According to r2SCAN+rVV10, the (10-10) facet of Sc<sub>3</sub>AgIn<sub>2</sub> [#164] (8.5 Å thin film) has a density of states within about 0.2 eV of the Fermi level of 0.921 states/eV per atom.
According to WC, the (11-20) facet of TiTa<sub>2</sub>Ru<sub>4</sub>Al [#166] (6.5 Å thin film) has a density of states within about 0.2 eV of the Fermi level of 0.789 states/eV per atom.
At the PBEsol level, ZrTiMo<sub>2</sub>C<sub>4</sub> [#12] shows a density of states within about 0.2 eV of the Fermi level of 0.334 states/eV per atom, a shear modulus (Hill average) of 196.8 GPa, a Young's modulus (Hill average) of 483.9 GPa, a Poisson's ratio (Hill average) of 0.230, a longitudinal speed of sound in a polycrystal of 8.710 km/s and a transverse speed of sound in a polycrystal of 5.161 km/s.
At the r2SCAN level, the (10-11) facet of ThSi<sub>2</sub> [#191] (10.7 Å thin film) (remark: doubtful) shows a density of states within about 0.2 eV of the Fermi level of 0.617 states/eV per atom.